First-principles data

B2GeTa5 (space group Fmmm, no. 69) was studied in HSE, where its density of states within about 0.4 eV of the Fermi level equals 0.250 states/eV per atom.

A neutral hafnium vacancy defect (site 3 of 3) in Hf5N5Sc (space group P-1, no. 2) (33 atoms per supercell) was studied in HSE, where its density of states within about 0.4 eV of the Fermi level equals 0.248 states/eV per atom.

Within HSE, an aluminum substitutional on silicon (9-fold site) in Pt2Si3Y3 (space group Cmcm, no. 63) (1 of 18 replaced) is found to have a density of states within about 0.4 eV of the Fermi level of 0.271 states/eV per atom.

Within r2SCAN+rVV10, a bismuth substitutional on tellurium (site 8 of 8) in MoTe8TiW2 (space group P3m1, no. 156) (1 of 24 replaced) is found to have a density of states within about 0.4 eV of the Fermi level of 0.331 states/eV per atom.

A tungsten substitutional on chromium in CrMn3V4 (space group P4/mmm, no. 123) (1 of 4 replaced) was studied in r2SCAN+rVV10 (remark: doubtful: the average over energy may be far from the value at the Fermi level itself, and can even change the other way), where its density of states within about 0.4 eV of the Fermi level equals 0.515 states/eV per atom.

Within r2SCAN+rVV10, AgCr4MnSe8 (space group I-4m2, no. 119) is found to have a density of states within about 0.4 eV of the Fermi level of 0.263 states/eV per atom, a spin polarisation near the Fermi level of 68.14 % and a largest spin moment on one atom of 4.295 μB.

A neutral Y vacancy (15-fold site) in Y5AgZn2 (space group Fmmm) (32-atom cell) was studied in HSE, where its density of states within about 0.4 eV of the Fermi level equals 0.881 states/eV per atom.

BiLa3Sn4 (space group I4/mcm, no. 140) was studied in r2SCAN+SOC, where its density of states within about 0.4 eV of the Fermi level equals 0.541 states/eV per atom.

Within r²SCAN, AuCu2La (space group Cmcm, no. 63) is found to have a density of states within about 0.4 eV of the Fermi level of 0.509 states/eV per atom, a shear modulus (Hill average) of 25.66 GPa, a Young's modulus (Hill average) of 69.64 GPa, an energy of mixing from LaAu3 and LaCu3 in the P63/mmc structure of -29.84 meV/atom, a Poisson's ratio (Hill average) of 0.357 and a longitudinal speed of sound in a polycrystal of 3.485 km/s.

Within GGA-PBEsol, As substituting for Co in B2 CoFe (space group Pm-3m) (1 in 16) is found to have a density of states within about 0.4 eV of the Fermi level of 0.882 states/eV per atom, a spin polarisation near the Fermi level of -57.38 %, a net spin moment of the cell of 66.9 μB and a largest spin moment on one atom of 2.674 μB.

Within optPBE-vdW, a silver substitutional on copper (next to 8 Al, 1 Cu and 5 Ir) in Al8Cu3Ir2Ni3 (space group P4mm, no. 99) (1 of 6 replaced) is found to have a density of states within about 0.4 eV of the Fermi level of 0.342 states/eV per atom.

A neutral gold vacancy defect in AgAu2Sn (space group P4/mmm, no. 123) (32 atoms per supercell) was studied in HSE, where its density of states within about 0.4 eV of the Fermi level equals 0.279 states/eV per atom.

Within HSEsol, CaPdCd (space group Pnma) is found to have a density of states within about 0.4 eV of the Fermi level of 0.356 states/eV per atom.

Within HISS, a silver substitutional on palladium (4-fold site) in Pd3Si4Y2Zn (space group P-4m2, no. 115) (1 of 12 replaced) is found to have a density of states within about 0.4 eV of the Fermi level of 0.257 states/eV per atom.

CGeSn2 (space group P-4m2, no. 115) was studied in AM05, where its density of states within about 0.4 eV of the Fermi level equals 0.162 states/eV per atom.

A neutral lanthanum vacancy defect in Al2CLaMn2 (space group P4/mmm, no. 123) (24 atoms per supercell) was studied in mBEEF, where its density of states within about 0.4 eV of the Fermi level equals 0.573 states/eV per atom, its spin polarisation near the Fermi level equals 9.49 % and its largest spin moment on one atom equals 2.752 μB.

B2NiRu2 (space group P4/mbm, no. 127) was studied in r²SCAN, where its density of states within about 0.4 eV of the Fermi level equals 0.622 states/eV per atom.

Within MN12-SX, B2 CoAl (space group Pm-3m) is found to have a density of states within about 0.4 eV of the Fermi level of 0.254 states/eV per atom.

Within rVV10, a neutral molybdenum vacancy defect (next to 6 Se) in Mo3Se7TaTe (space group Cm, no. 8) (24 atoms per supercell) (remark: doubtful: it relaxed to a cell whose proportions differ from the given one's by over 8%) is found to have a density of states within about 0.4 eV of the Fermi level of 0.362 states/eV per atom.

A barium substitutional on strontium in AsScSr (space group I4/mmm, no. 139) (1 of 10 replaced) was studied in r2SCAN+SOC, where its density of states within about 0.4 eV of the Fermi level equals 0.980 states/eV per atom.

Within mBEEF, TeV2 (space group P4/nmm, no. 129) is found to have a density of states within about 0.4 eV of the Fermi level of 0.801 states/eV per atom.

Au2In2Sn (space group P-3m1, no. 164) was studied in HSE, where its density of states within about 0.4 eV of the Fermi level equals 0.382 states/eV per atom.

A neutral Te vacancy (site 1 of 4) in Ti2WMoTe8 (space group P-6m2) (48-atom cell) was studied in r2SCAN+rVV10, where its density of states within about 0.4 eV of the Fermi level equals 0.281 states/eV per atom.

Within HSE, a neutral platinum-on-hafnium antisite defect in HfLa2Pt2Zr (space group C2/c, no. 15) (24 atoms per supercell) is found to have a density of states within about 0.4 eV of the Fermi level of 0.775 states/eV per atom.

Within GGA-PBEsol, a neutral scandium vacancy defect (11-fold site) in Ge3Sc5 (space group Fmmm, no. 69) (32 atoms per supercell) is found to have a density of states within about 0.4 eV of the Fermi level of 1.006 states/eV per atom.

Cu substituting for Au in Pd2AuZn (space group P4/mmm) (1 in 8) was studied in HSE, where its density of states within about 0.4 eV of the Fermi level equals 0.196 states/eV per atom.

A neutral zinc-on-nickel antisite defect (site 3 of 5) in NbNi14Zn (space group P4/mmm, no. 123) (32 atoms per supercell) was studied in r²SCAN, where its density of states within about 0.4 eV of the Fermi level equals 0.921 states/eV per atom, its spin polarisation near the Fermi level equals -63.73 %, its net spin moment of the cell equals 12.11 μB and its largest spin moment on one atom equals 0.929 μB.

Within r²SCAN, a lead substitutional on magnesium in Mg2Pt3Si (space group R-3m, no. 166) (1 of 8 replaced) is found to have a density of states within about 0.4 eV of the Fermi level of 0.312 states/eV per atom.

Within GGA-PBEsol, RuCu3Al8 (space group Pm-3m) is found to have a density of states within about 0.4 eV of the Fermi level of 0.416 states/eV per atom.

Bi substituting for Sb in YGa2Sb (space group P4/mmm) (1 in 8) was studied in GGA-PBEsol, where its density of states within about 0.4 eV of the Fermi level equals 0.366 states/eV per atom.

Cr2FeRuV12 (space group I4/mmm, no. 139) was studied in OFR2, where its density of states within about 0.4 eV of the Fermi level equals 1.091 states/eV per atom and its energy of mixing from V6CrRu and V6CrFe in the P4/mmm structure equals 1.931 meV/atom.

Within r²SCAN, a silver substitutional on rhodium in MoNbRhTa (space group F-43m, no. 216) (1 of 8 replaced) is found to have a density of states within about 0.4 eV of the Fermi level of 0.816 states/eV per atom.